crystal	symmetry	system	method	computed bandgap energy [eV]
Zr3Ta3Sn4	Amm2, No. 38	-	DFT (PBE)	0.00
ordered Hf0.5Ti0.5S2	P-3m1, No. 164	biaxially strained by +1% in the (0001) plane	rSCAN	0.54